r2SCAN+U+rVV10 gives As₂O₉V₃ (P4bm) (at a temperature of 600 K) a median free path of the heat carriers of 29 nm, a median speed of heat-carrying phonons of 3.5 km/s and a median lifetime of heat-carrying phonons of 6.4 ps.
r2SCAN+U predicts that Ca₂Cr₃O₈ (P-1) (at a temperature of 300 K) has a median free path of the heat carriers of 43 nm, a median speed of heat-carrying phonons of 4.0 km/s and a median lifetime of heat-carrying phonons of 10 ps.
r2SCAN gives V4Al23 (P63/mmc) (at 600 K) a median free path of the heat carriers of 15 nm, a median speed of heat-carrying phonons of 4.2 km/s and a median lifetime of heat-carrying phonons of 2.5 ps.
r2SCAN predicts that BiHf₂InNi₂ (I-42d) (at a temperature of 600 K) has a median free path of the heat carriers of 36 nm, a median speed of heat-carrying phonons of 2.3 km/s and a median lifetime of heat-carrying phonons of 13 ps.